1. gas-phase reaction Al2I6 → 2 AlI3: ωB97M-V//PBE0-D3(BJ) (remark: not checked against measurements) dissociation enthalpy at 298 K 105.2 kJ/mol
2. the gas-phase reaction [Be(NMe2)2]2 → 2 Be(NMe2)2: CCSD(T)//PBE0-D3(BJ) (remark: not checked against measurements) dissociation enthalpy at 298 K 231.3 kJ/mol
3. gas-phase reaction [LiEt]2 → 2 LiEt: r2SCAN-D4//PBE0-D3(BJ) dissociation enthalpy at 298 K 194.7 kJ/mol
4. gas-phase reaction [PbCl2]2 → 2 PbCl2: PBE0-D3(BJ) (remark: not checked against measurements) dissociation enthalpy at 298 K 126.7 kJ/mol, reaction entropy at 298 K and 1 bar 170 J/(mol K)
5. gas-phase reaction [Sr(OH)2]2 → 2 Sr(OH)2: PBE0-D3(BJ) (remark: not checked against measurements) dissociation enthalpy at 298 K 239.3 kJ/mol, reaction entropy at 298 K and 1 bar 152 J/(mol K)
6. gas-phase reaction [GaH]2 → 2 GaH: PBE0-D3(BJ) (remark: not checked against measurements) dissociation enthalpy at 298 K 129.1 kJ/mol, reaction entropy at 298 K and 1 bar 121 J/(mol K)
7. gas-phase reaction [MoOCl4]2 → 2 MoOCl4: ωB97M(2)//PBE0-D3(BJ) (remark: not checked against measurements) dissociation enthalpy at 298 K 48.4 kJ/mol
8. the gas-phase reaction [Mg(iPr)2]2 → 2 Mg(iPr)2: ωB97M-V//PBE0-D3(BJ) (remark: not checked against measurements) dissociation enthalpy at 298 K 110.3 kJ/mol, Gibbs energy of reaction at 298 K and 1 bar 52 kJ/mol, Gibbs energy of reaction at 500 K and 1 bar 11 kJ/mol, Gibbs energy of reaction at 700 K and 1 bar -30 kJ/mol
9. gas-phase reaction [ZnH(SH)]2 → 2 ZnH(SH): CCSD(T)//PBE0-D3(BJ) (remark: not checked against measurements) dissociation enthalpy at 298 K 92.3 kJ/mol
10. the gas-phase reaction [Ga(tBu)3]2 → 2 Ga(tBu)3: ωB97M-V//PBE0-D3(BJ) (remark: the dimer is a loose pair) dissociation enthalpy at 298 K 40.9 kJ/mol, Gibbs energy of reaction at 298 K and 1 bar -16 kJ/mol, Gibbs energy of reaction at 500 K and 1 bar -58 kJ/mol, Gibbs energy of reaction at 700 K and 1 bar -100 kJ/mol
11. gas-phase reaction [Y(SH)3]2 → 2 Y(SH)3: PBE0-D3(BJ) (remark: not checked against measurements) dissociation enthalpy at 298 K 273.5 kJ/mol, reaction entropy at 298 K and 1 bar 207 J/(mol K)
12. the gas-phase reaction Nb2F10 → 2 NbF5: ωB97M(2)//PBE0-D3(BJ) (remark: not checked against measurements) dissociation enthalpy at 298 K 97.3 kJ/mol
13. gas-phase reaction [GaH2(OMe)]2 → 2 GaH2(OMe): PBE0-D3(BJ) (remark: not checked against measurements) dissociation enthalpy at 298 K 181.4 kJ/mol, reaction entropy at 298 K and 1 bar 186 J/(mol K)
14. gas-phase reaction [Zn(NEtMe)2]2 → 2 Zn(NEtMe)2: PBE0-D3(BJ) (remark: not checked against measurements) dissociation enthalpy at 298 K 160.7 kJ/mol, reaction entropy at 298 K and 1 bar 229 J/(mol K)
15. gas-phase reaction [La(OEt)3]2 → 2 La(OEt)3: r2SCAN-D4//PBE0-D3(BJ) (remark: not checked against measurements) dissociation enthalpy at 298 K 204.8 kJ/mol
16. gas-phase reaction [WMe5]2 → 2 WMe5: CCSD(T)//PBE0-D3(BJ) (remark: not checked against measurements) dissociation enthalpy at 298 K 63.3 kJ/mol
17. gas-phase reaction Cu2Cl2 → 2 CuCl: r2SCAN-D4//PBE0-D3(BJ) (remark: not checked against measurements) dissociation enthalpy at 298 K 226.5 kJ/mol
18. the gas-phase reaction [LuCl3]2 → 2 LuCl3: PBE0-D3(BJ) (remark: not checked against measurements) dissociation enthalpy at 298 K 217.5 kJ/mol, reaction entropy at 298 K and 1 bar 173 J/(mol K)
19. gas-phase reaction [In(NMe2)3]2 → 2 In(NMe2)3: ωB97M-V//PBE0-D3(BJ) (remark: not checked against measurements) dissociation enthalpy at 298 K 203.9 kJ/mol, Gibbs energy of reaction at 298 K and 1 bar 138 kJ/mol, Gibbs energy of reaction at 500 K and 1 bar 95 kJ/mol, Gibbs energy of reaction at 700 K and 1 bar 53 kJ/mol
20. the gas-phase reaction Al2(CH3)4Cl2 → 2 Al(CH3)2Cl: r2SCAN-D4//PBE0-D3(BJ) (remark: not checked against measurements) dissociation enthalpy at 298 K 130.7 kJ/mol
21. gas-phase reaction [B(OtBu)3]2 → 2 B(OtBu)3: r2SCAN-D4//PBE0-D3(BJ) (remark: not checked against measurements; the dimer is a loose pair) dissociation enthalpy at 298 K 23.7 kJ/mol
22. the gas-phase reaction [Hf(OMe)4]2 → 2 Hf(OMe)4: ωB97M-V//PBE0-D3(BJ) (remark: not checked against measurements) dissociation enthalpy at 298 K 148.9 kJ/mol, Gibbs energy of reaction at 298 K and 1 bar 94 kJ/mol, Gibbs energy of reaction at 500 K and 1 bar 58 kJ/mol, Gibbs energy of reaction at 700 K and 1 bar 24 kJ/mol
23. gas-phase reaction [Li(OH)]2 → 2 Li(OH): ωB97M-V//PBE0-D3(BJ) (remark: not checked against measurements) dissociation enthalpy at 298 K 254.2 kJ/mol, Gibbs energy of reaction at 298 K and 1 bar 212 kJ/mol, Gibbs energy of reaction at 500 K and 1 bar 183 kJ/mol, Gibbs energy of reaction at 700 K and 1 bar 155 kJ/mol
24. the gas-phase reaction [La(vinyl)3]2 → 2 La(vinyl)3: CCSD(T)//PBE0-D3(BJ) (remark: not checked against measurements) dissociation enthalpy at 298 K 205.0 kJ/mol
25. gas-phase reaction [BCl3]2 → 2 BCl3: PBE0-D3(BJ) (remark: not checked against measurements; the dimer is a loose pair) dissociation enthalpy at 298 K 8.1 kJ/mol, reaction entropy at 298 K and 1 bar 125 J/(mol K)
26. gas-phase reaction [InH2(NEt2)]2 → 2 InH2(NEt2): ωB97M-V//PBE0-D3(BJ) (remark: not checked against measurements) dissociation enthalpy at 298 K 208.1 kJ/mol, Gibbs energy of reaction at 298 K and 1 bar 140 kJ/mol, Gibbs energy of reaction at 500 K and 1 bar 93 kJ/mol, Gibbs energy of reaction at 700 K and 1 bar 48 kJ/mol
27. gas-phase reaction [CoCl2]2 → 2 CoCl2: ωB97M(2)//PBE0-D3(BJ) (remark: not checked against measurements; a ground state's spin is unsure) dissociation enthalpy at 298 K 124.8 kJ/mol
28. gas-phase reaction Ta2Cl10 → 2 TaCl5: CCSD(T)//PBE0-D3(BJ) (remark: not checked against measurements) dissociation enthalpy at 298 K 67.8 kJ/mol
29. the gas-phase reaction [B(NEt2)3]2 → 2 B(NEt2)3: PBE0-D3(BJ) (remark: not checked against measurements; the dimer is a loose pair) dissociation enthalpy at 298 K 29.3 kJ/mol, reaction entropy at 298 K and 1 bar 189 J/(mol K)
30. gas-phase reaction [ZnHEt]2 → 2 ZnHEt: r2SCAN-D4//PBE0-D3(BJ) (remark: not checked against measurements) dissociation enthalpy at 298 K 51.1 kJ/mol
31. gas-phase reaction [Al(vinyl)3]2 → 2 Al(vinyl)3: PBE0-D3(BJ) (remark: not checked against measurements) dissociation enthalpy at 298 K 111.4 kJ/mol, reaction entropy at 298 K and 1 bar 172 J/(mol K)
32. the gas-phase reaction [Mg(CF3)2]2 → 2 Mg(CF3)2: ωB97M(2)//PBE0-D3(BJ) (remark: not checked against measurements; a species has a lower, rearranged form) dissociation enthalpy at 298 K 191.7 kJ/mol